Computed values

crystal & space group & theory & remark & mixing energy relative to Hf2SSe2Te and Ti2SSe2Te in the Pm structure [meV atom⁻¹] \\
\hline
monoclinic Ti3HfS2Se4Te2 & Cm & PET-MAD-S 1.6 (machine-learned potential) & doubtful: it includes the strain energy of another functional's geometry & 13.57 \\